ordered MoS0.5Se1.5, 2D slab, both in-plane lattice constants changed by -1.6% / DFT (PBEsol) (remark: doubtful) / electron affinity 4.02 eV
AlCl3, sheet, +1% biaxial strain in its plane / DFT (PBE) / electron affinity 2.60 eV
PbZnSe2, sheet / DFT (PBE) (remark: doubtful) / electron affinity 4.89 eV
Ge2 S5 Sb1 Sc1, 2D slab, -2% uniaxial strain along the shortest lattice vector / DFT (PBE) (remark: doubtful) / electron affinity 5.50 eV
ordered BiGaSe0.5S1.5Te, 2D slab / revPBE (remark: doubtful) / electron affinity 4.81 eV
Ga1 S1, 2D slab, both in-plane lattice constants changed by +4.8% / DFT (r2SCAN) / electron affinity 4.39 eV
S2 Ti1, 2D slab / DFT (PBE) / electron affinity 5.85 eV
ordered Hf0.5Zr0.5SSe, 2D slab, both in-plane lattice constants changed by +1.5% / PBE0@PBE / electron affinity 4.39 eV
MoSe2, sheet, +2% uniaxial strain in its plane, at right angles to a shortest lattice vector / hybrid DFT (HSE06) / electron affinity 3.78 eV
GaSe, sheet, +3% uniaxial strain in its plane, at right angles to a shortest lattice vector, other dimensions held / r²SCAN+D3(BJ)-ATM / electron affinity 3.81 eV
S4 Se2 W3, 2D slab / DFT (r2SCAN) (remark: doubtful) / electron affinity 3.40 eV
Bi2 S3, 2D slab / HSE06@PBE / electron affinity 5.13 eV
FePTe3, sheet, +4% uniaxial strain in its plane, at right angles to a shortest lattice vector / DFT (LDA) / electron affinity 4.93 eV
As1 Bi1 Se2 Te1, 2D slab / DFT (PBE) (remark: doubtful) / electron affinity 4.96 eV
Al1 Cl1 O1, 2D slab / hybrid DFT (HSE06) / electron affinity 1.41 eV
Be1 C1 Se1 Si1, 2D slab, fixed BeSiCTe cell / RPBE+D3+SOC (remark: doubtful) / electron affinity 4.34 eV